First-principles data

A substitutional As impurity at the Ge site adjacent to an O-site vacancy (As_{Ge}–V_{O}) in tetragonal GeO₂ (charge 0, spin 1/2, about Cs symmetry, nucleus: Ge with 5 O at 1.87 to 1.96 Å, with the most spin) was studied in DD-PBE0 on HSE06 geometries (remark: this charge is never the stable one), where its e²qQ/h of ⁷³Ge equals 28.7 MHz and its ∫(ρ↑ − ρ↓) dV over the atom's Voronoi cell equals 0.403 electrons.